Simulation summary

When NaW4Si8N16 (space group P-6m2) is calculated with r2SCAN, the bulk modulus B_0 is 100 GPa. We ran r2SCAN on Au7Ir3Zr5 (space group Imm2) and found that its bulk modulus B_0 is 174 GPa. We ran r2SCAN on W3CaLi4O12 (space group P2/c) and found that its bulk modulus B_0 is 73 GPa. When Ag2Pt2Ni (space group R-3m) is calculated with r²SCAN+rVV10, the bulk modulus B_0 is 181 GPa. We ran r2SCAN on CdBe8Ni12RbAs4 (space group Pmmm) and found that its bulk modulus B_0 is 90 GPa. We ran r²SCAN+U on La17Cu6CmO36 (space group C2/m) and found that its bulk modulus B_0 is 128 GPa. We ran r²SCAN+D4 on TiMo3Te8 (space group P-3m1) and found that its bulk modulus B_0 is 35 GPa. We ran r2SCAN on BiNb2O6 (space group Pnma) and found that its bulk modulus B_0 is 103 GPa. We ran r2SCAN on Zr2YN (space group P-3m1) and found that its bulk modulus B_0 is 103 GPa. When Cd14GeSe16 (space group I-42m) is calculated with r²SCAN+rVV10, the bulk modulus B_0 is 42 GPa. When TiBeN2 (space group Pna2_1) is calculated with r2SCAN, the bulk modulus B_0 is 174 GPa. When Al2RhNi (space group Fm-3m) is calculated with r²SCAN+rVV10, the bulk modulus B_0 is 196 GPa. We ran PBEsol on Sr2Ir (space group I4/mcm) and found that its bulk modulus B_0 is 45 GPa. When Sn7HgS8 (space group Pmc2_1) is calculated with r²SCAN+rVV10, the bulk modulus B_0 is 29 GPa. When Cd2Zn3I8 (space group P21/m) is calculated with r²SCAN+rVV10, the bulk modulus B_0 is 15 GPa. When Al4Ru8Ge3Si3 (space group P4mm) is calculated with r2SCAN, the bulk modulus B_0 is 208 GPa. When Ti3Ge2N2 (space group P-3m1) is calculated with r2SCAN, the bulk modulus B_0 is 179 GPa. When InCoSc2 (space group Fm-3m) is calculated with r2SCAN, the bulk modulus B_0 is 85 GPa. We ran r²SCAN+rVV10 on Sc4Ge5Cl (space group Cmcm) and found that its bulk modulus B_0 is 87 GPa. We ran r2SCAN on TiV2O7 (space group C2) and found that its bulk modulus B_0 is 80 GPa. When Ba4SrAs4 (space group Cmce) is calculated with r2SCAN, the bulk modulus B_0 is 36 GPa. When W3SbSe5 (space group Cm) is calculated with r²SCAN+rVV10, the bulk modulus B_0 is 58 GPa. We ran r2SCAN on LaPS4 (space group I4_1/acd) and found that its bulk modulus B_0 is 36 GPa. When Al3AsS3 (space group Cmc2_1) is calculated with r²SCAN+rVV10, the bulk modulus B_0 is 50 GPa.